First-principles data

At the r2SCAN+rVV10 level, In/V co-substituted anatase TiO2 with 1 In and 1 V on the Ti sublattice per 8 f.u. (lowest arrangement found, stress-free, space group Cmm2) (remark: not checked against measurements) shows a mean bond distance around Ti of 1.939 angstrom, an effective co-ordination number of titanium of 5.8, a mean bond distance around In of 2.144 angstrom, an effective co-ordination number of indium of 5.8, a mean bond distance around V of 1.798 angstrom and an effective co-ordination number of vanadium of 4.9.
According to HSE06 on r2SCAN geometries, an O atom (bonded to 2 In and 1 Ga; 3.17 Å from the defect) at an O vacancy holding two H (charge +2; as one H on metal and a hydroxyl; the missing O was bonded to 3 In; nearest metals In at 2.0 Å, In at 2.3 Å, In at 2.6 Å, In at 2.9 Å and In at 3.3 Å) in amorphous In-Ga-Zn oxide (In:Ga:Zn = 5:1:6) (remark: such values missed their lab check; a learned potential made the glass) has a C_Q (e²qQ/h) of ¹⁷O of 4.88 MHz.
According to DFT-r2SCAN, the extrinsic (extra-plane) stacking fault on (111) in ZnS (zinc monosulfide) (F-43m) (remark: not checked against measurements) has a fault energy per unit area of 11.8 mJ/m² and an unrelaxed fault energy of 12.2 mJ/m².
According to RPBE//r2SCAN+rVV10, a neutral Sb atom on Ge's site in H-covered Ge(111) (1.25 nm² cell) (remark: r2SCAN+rVV10 missed its lab check) has a segregation energy from the eighth atomic layer to the top atomic layer (negative if favourable) of 0.43 eV, a segregation energy from the eighth atomic layer to the second atomic layer (negative if favourable) of 0.18 eV, a segregation energy from the eighth atomic layer to the third atomic layer (negative if favourable) of 0.00 eV, a segregation energy from the eighth atomic layer to the fourth atomic layer (negative if favourable) of 0.03 eV and a segregation energy from the eighth atomic layer to the top atomic layer, with that site's H gone to the gas as ½ H2 (negative if favourable) of -1.20 eV.
According to HSE06-D3(BJ)//r2SCAN+rVV10, the reaction O-H* + MoO2(acac)2 → O-MoO2(acac)* + Hacac (MoO2(acac)2 = bis(acetylacetonato)dioxomolybdenum) on amorphous MoO3 with 4.1 OH per nm² (a model of molybdenum's native oxide) (1.46 nm² cell) (remark: not checked against measurements; one patch of a glass that a learned potential made) has an energy change of reaction from isolated reactants to adsorbed products of -1.16 eV.
At the RPA+rSE@PBEsol//r2SCAN+rVV10 level, AlMe3 adsorbed on β-Si3N4(0001) with 6.0 Cl and 6.0 NH per nm² (coverage 0.67 per nm², intact) (remark: not checked against measurements; counts from the monomer, though the vapour can be largely dimers; at best metastable, as a reacted form is lower in r2SCAN+rVV10) shows a binding energy to the surface (negative if bound) of -0.36 eV.
At the DFT-r2SCAN level, an In atom (neighbours O at 2.07, 2.09, 2.09 and 2.10 Å; nearest metal Ga at 3.17 Å; 2.27 Å from the defect) at an O vacancy (charge +1; the missing O was bonded to 2 In and 1 Ga; nearest metals Ga at 2.0 Å, In at 2.3 Å, In at 2.6 Å, Zn at 2.8 Å and In at 3.1 Å) in InGaZnO4 (amorphous, quench rate = 270 K/ps) (remark: a learned potential made the glass; this form is never the stable one in HSE06) shows a s-projected atomic spin population (PAW sphere) of 0.032 electrons, a l = 1 projected spin population in the atom's PAW augmentation sphere of 0.034 electrons and an atomic d spin population ρd within the PAW radius of 0.008 electrons.
At the ωB97M-V/C-PCM//B3LYP-D4 level, the cleavage of the Ge–Si bond by aqueous OH⁻ in the Ge(SiH3)F2-SiH3 cluster model of SiGe (3 further explicit waters, etchant at 1 mol/L, associative path) (remark: this method missed its lab check; the change with temperature is unreliable; ωB97M-V's barriers for Ge and SiGe are far above those from measured etch rates) shows a decadic logarithm of the Eyring–Polanyi rate per bond in s⁻¹ at 80 °C with etchant at 1 mol dm⁻³ of -4.4.
According to PBE0-D3(BJ), the gas-phase reaction [InH2(NH2)]2 → 2 InH2(NH2) (remark: not checked against measurements) has a ΔH_298K of dissociation of 204.8 kJ mol⁻¹ and a reaction entropy change at 298 K, 1 bar of 197 J/(mol K).
At the HISS + transition-state theory with a kT/h prefactor level, host O atom near the interface of a-HfO2 on a-In3GaZn2O8 (4.0 Å into the amorphous In3GaZn2O8 from interface 1, total charge +1, reaction: O-H → H on another O, sought towards the channel's middle) (remark: one path at one site in one model; the products have a lower arrangement; not checked against measurements) shows a log10 of the backward rate constant in s⁻¹, including ZPE correction, at 125 °C of 7.5 and a log10 of the backward rate constant in s⁻¹, including ZPE correction, at 400 °C of 10.0.
At the transition-state theory on ωB97M-V//PBE0-D3(BJ) with Lindemann falloff level, the gas-phase reaction AlH(CH3)Br → Al(CH3) + HBr (remark: this method missed its lab check on main-group rates) shows a log10 k (s⁻¹) at 300 °C in 100 Pa N2 of -12.6.
According to ωB97M-V/SMD//B3LYP-D4, the first intermediate in the aqueous cleavage of the Si-N bond of Si(OH)3-NH2 (a cluster model of silicon nitride) by F⁻ (4 further explicit waters, etchant at 1 mol/L, associative path; at this point: adduct) has a WBI(Si–N_leaving) of 0.72, an IAO charge on the central Si atom of 1.86 e, a leaving N atom charge (IAO) of -1.01 e and a Si–F Wiberg index for the newly created bond of 0.42.
According to PBE0-D3(BJ), the gas-phase reaction Nb(NtBu)Et3 → Nb(NtBu)Et2 + Et has an interatomic distance from niobium to the carbon atom of the leaving ligand in the reactant of 2.167 angstrom, a cumulative Wiberg-Mayer bond order of the leaving ligand to the remaining fragment of 0.85, a k_rel (relaxed force constant) of the bond undergoing dissociation of 192 N/m, a Q_Bader(L), L = leaving ligand, reactant geometry of -0.47 e and an electronic dissociation energy to frozen fragments of 330 kJ mol⁻¹.
At the PBE0-D3(BJ)/SMD//B3LYP-D4 level, the oxidation of the Si-Si bond in the silicon cluster model Si(SiH3)F2-SiH3 by aqueous H2O2/NH3 (3 further explicit waters, etchant at 1 mol/L, its parts already together, multistep oxidation) (remark: this method missed its lab check; the change with temperature is unreliable) shows a base-10 logarithm of the per-bond Eyring rate in s⁻¹ at 80 °C and a pre-associated etchant concentration of 1 mol L⁻¹ of 7.7.
According to r2SCAN ΔSCF, a zirconium atom occupying a lanthanum lattice site (Zr_La) in hexagonal lanthanum sesquioxide (P-3m1) (charge +1, atom: O with 1 Zr at 2.24 Å, 4 La at 2.60 to 2.79 Å and 2 O at 2.76 to 2.81 Å, 2.2 Å from the defect) (remark: such values missed their lab check) has an oxygen 1s core-electron binding energy minus its value at the same site in the defect-free lattice of 0.30 eV, an O 1s BE shift referenced to the mean over O sites in the pristine host of 0.04 eV, an initial-state contribution to the O 1s core-level shift relative to the same site in the perfect crystal of 0.25 eV and a core-hole screening component of the oxygen 1s XPS chemical shift vs. the same crystallographic site in the defect-free crystal of 0.05 eV.
At the optB86b-vdW on r2SCAN geometries level, tungsten impurity atoms dissolved in Rh (elemental rhodium) (Fm-3m) (remark: the same calculation in r2SCAN missed its lab check on differences between solutes) shows an activation energy for vacancy-mediated diffusion at equilibrium, referenced to the most stable site of 4.29 eV.
According to vdW-DF2, benzene adsorbed on bare β-Mo2N(001) (coverage 0.69 per nm², intact) (remark: the surface is metastable, as it has a lower form) has a minimum C-Mo distance between adsorbate C and surface Mo of 2.34 angstrom.
At the scalar-relativistic r2SCAN level, the carbon–vanadium neutral-atom pair in isolation (lowest electronic state found, the interaction energy over the bare nuclei's repulsion) (remark: not checked against measurements) shows a screening function φ(0.35 Å) of 0.151, a screening function φ(0.4 Å) of 0.124, a screening function φ(0.45 Å) of 0.104 and a screening function φ(0.5 Å) of 0.0862.
According to DFT-r2SCAN, an O atom (of a hydroxyl; neighbours In at 2.17 Å (which has 6 O), In at 2.37 Å (6 O), In at 2.45 Å (5 O); H at 0.976 Å; 0.98 Å from the defect) at an O vacancy holding two H (charge +2; as one H on metal and a hydroxyl; the missing O was bonded to 4 In; nearest metals In at 2.0 Å, In at 2.3 Å, In at 2.4 Å, In at 3.0 Å and In at 3.7 Å) in am-In2O3 (remark: not checked against measurements; a learned potential made the glass; without the cell's charged background, about 0.2 eV higher per unit of positive charge; with the core hole its sign may differ) has an initial-state O 1s core-level shift (CLS) from the mean O binding energy in the defect-free film of 1.11 eV and an initial-state O 1s core-level binding energy shift relative to the same atom in the defect-free structure of 1.40 eV.
According to ωB97M-V//ωB97X-D3(BJ), the gas-phase dissociative electron attachment e⁻ + SeCl(NEtMe) → Se(NEtMe)⁻ + Cl (remark: not checked against measurements) has a 0 K thermochemical threshold energy of 1.11 eV.
At the optB86b-vdW level, a 3-layer stack of WSi2N4 in AbBcBbA CaAbAaC AbBcBbA stacking (sites lettered from the bottom, anions in capitals) (remark: not checked against measurements) shows a site-averaged electrostatic potential difference φ_2 − φ_1 (layers indexed bottom to top) of -133.8 mV and a site-averaged electrostatic potential difference φ_3 − φ_2 (layers indexed bottom to top) of 133.8 mV.
According to r2SCAN+rVV10, a fluorine atom occupying an arsenic lattice site (F_As) in zincblende indium monoarsenide has a nearest-neighbor F-In distance (charge state +2) of 2.25 angstrom, a distance of the F atom from the lattice site, charge +2 of 0.75 angstrom, a nearest-neighbor F-In distance (charge state 0) of 2.24 angstrom and a distance of the F atom from the lattice site, charge 0 of 1.10 angstrom.
At the DFT-HSE06 level, Sb_W in free-standing monolayer 2H-WS2 (remark: not checked against measurements) shows a formation energy when neutral (from solid Sb and bcc W) of 6.28 eV.
According to B2GP-PLYP-D3(BJ)//ωB97X-D3(BJ), the gas-phase reaction e + Hf(O)H2 → HfH2 + O⁺ + 2e (remark: not checked against measurements) has a 0 K thermochemical threshold energy of 21.70 eV.
At the PBE0-D3(BJ)/SMD//B3LYP-D4 level, the aqueous-phase oxidation of SiH(SiH3)2-SiH3 (a model cluster for silicon) by ClO⁻ at the Si-Si bond (3 further explicit waters, etchant at 1 mol/L, one-step oxidation) (remark: this method missed its lab check) shows a reactant-complex free energy at 25 °C, referenced to the free reactants of 42.1 kJ mol⁻¹, a Gibbs energy of the transition state relative to the separated reactants (2 Si-O bonds form, Si-Si breaks and O-Cl breaks, 25 °C) of 52.1 kJ/mol and a relative free energy of the product complex (PC) at 25 °C, with the sum of the isolated reactants set to zero of -413.9 kJ mol⁻¹.
At the r2SCAN+rVV10 level, Be-doped wurtzite GaN with 12.5% cation substitution and compensating N vacancies on 4.17% of N sites (stress-free, one quasi-random Ga42Be6N46 cell) (remark: not checked against measurements) shows a piezoelectrically stiffened longitudinal sound velocity along the c axis of 8.13 km/s.
At the DFT-r2SCAN level, a Zn atom (bonded to 4 O; 3.43 Å from the defect) at an O vacancy holding one H (charge +1; as H on metal; the missing O was bonded to 1 Ga and 3 Zn; nearest metals Zn at 1.8 Å, Zn at 1.9 Å, Zn at 2.3 Å, Ga at 2.8 Å and Zn at 3.3 Å) in amorphous In-Ga-Zn oxide (In:Ga:Zn = 1:3:6) (remark: such values missed their lab check; a learned potential made the glass) shows a C_Q(⁶⁷Zn) of 48.0 MHz and an electric-field-gradient (EFG) asymmetry η of 0.47.
At the scalar-relativistic r2SCAN level, the scandium–zinc neutral-atom pair in isolation (lowest electronic state found) shows a highest occupied one-electron energy level at an internuclear separation of 1.1 Å of -3.46 eV, a highest occupied one-electron energy level at an internuclear separation of 1.2 Å of -3.14 eV, a highest occupied one-electron energy level at an internuclear separation of 1.3 Å of -3.20 eV, a highest occupied one-electron energy level at an internuclear separation of 1.4 Å of -3.36 eV, a highest occupied one-electron energy level at an internuclear separation of 1.5 Å of -3.47 eV and a highest occupied one-electron energy level at an internuclear separation of 1.6 Å of -3.58 eV.
At the DFT-r2SCAN level, an In atom (bonded to 6 O; to 5 O without the defect; 3.72 Å from the defect) at an O vacancy (charge +2; the missing O was bonded to 1 In, 1 Ga and 1 Zn; nearest metals Ga at 2.1 Å, Zn at 2.1 Å, In at 2.3 Å, In at 3.7 Å and In at 3.8 Å) in amorphous In-Ga-Zn oxide (In:Ga:Zn = 2:1:1) (remark: not checked against measurements; a learned potential made the glass; without the cell's charged background, about 0.2 eV higher per unit of positive charge; with the core hole its sign may differ) shows an initial-state In 1s core-level shift (CLS) from the mean In binding energy in the defect-free film of 0.31 eV and an initial-state In 1s core-level binding energy shift relative to the same atom in the defect-free structure of 0.45 eV.
At the rev-vdW-DF2 level, Ta in place of one Si atom 3.1 Å below the Si-terminated PtSi(011) surface (axes b < a < c) shows a vertical offset of Ta above the highest atoms of the clean substrate of -2.80 angstrom, an off-site displacement of Ta of 0.35 angstrom, a nearest Ta–Pt separation of 2.52 angstrom, a nearest Ta–Si separation of 2.99 angstrom, a Bader charge on Ta of 1.61 e and a Δr_max (host atoms) of 0.50 angstrom.
At the DFT-r2SCAN level, a rhenium atom occupying an aluminum lattice site (Re_Al) in wurtzite aluminium nitride (P63mc) (charge 0, atom: N with 4 Al at 1.91 to 1.95 Å and 1 Re at 2.58 Å, 2.6 Å from the defect) shows a ground-state Bader charge of N of -2.36 e and a change in N Bader charge relative to the perfect crystal of 0.04 e.
At the DD-RSH-CAM level, interstitial K in h-BN (P63/mmc) shows a nearest-neighbor K-N distance (charge state +1) of 2.56 angstrom and a nearest-neighbor K-B distance (charge state 0) of 2.40 angstrom.